Computed values

## WMoSTe3 (Imm2), -1% biaxial strain in the (010) plane
LDA results
E_strained − E_unstrained: 2.742 meV/atom
mean in-plane stress (negative in compression): -1.966 GPa